Calculated properties

| formula | case | method | remark | bare-surface work function Φ0 [eV] |
|---|---|---|---|---|
| bare WC(0001), ending in W | ordered monolayer of the carboxylic acid C19H38O2 (R-COOH → RCOO* + ½ H2, R = octadecyl), 5.47 molecules per nm², 2 per cell | rev-vdW-DF2 | not checked against measurements | 5.15 |
| theta-TaN(0001) terminated by Ta | ordered monolayer of the thiol C8H18S (R-SH → RS* + ½ H2, R = octyl), coverage 4.48 molecules nm⁻², 1 per surface cell | r2SCAN+rVV10 on rev-vdW-DF2 geometries | not checked against measurements | 5.25 |
| Ir(111) (clean surface) | ordered monolayer of the phosphonic acid C6H6F9O3P (R-PO(OH)2 → RPO3H* + ½ H2, R = 1H,1H,2H,2H-perfluorohexyl), coverage 3.14 molecules nm⁻², 2 per surface cell | rev-vdW-DF2 | not checked against measurements | 5.79 |
| Ta(110) (clean surface) | ordered monolayer of the carboxylic acid C12H24O3 (R-COOH → RCOO* + ½ H2, R = 11-hydroxyundecyl), coverage 3.72 molecules nm⁻², 2 per surface cell | r2SCAN+rVV10 on rev-vdW-DF2 geometries | not checked against measurements | 5.01 |
| Rh(111) (clean surface) | ordered monolayer of the phosphonic acid C4H11O3P (R-PO(OH)2 → RPO3* + H2, R = butyl), coverage 3.22 molecules nm⁻², 1 per surface cell | optB88-vdW on rev-vdW-DF2 geometries | not checked against measurements; noisy by about 0.05 eV | 5.46 |
| Cu(100) (clean surface) | ordered monolayer of the carboxylic acid C7H5F9O2 (R-COOH → RCOO* + ½ H2, R = 1H,1H,2H,2H-perfluorohexyl), coverage 2.63 molecules nm⁻², 1 per surface cell | optB88-vdW on rev-vdW-DF2 geometries | not checked against measurements; noisy by about 0.05 eV | 4.84 |
| adsorbate-free W₂N(001) (tetragonal, β-Mo₂N prototype) | ordered monolayer of the amine C12H27N (R-NH2 → RNH2*, R = dodecyl), coverage 3.64 molecules nm⁻², 2 per surface cell | rev-vdW-DF2 | not checked against measurements | 4.23 |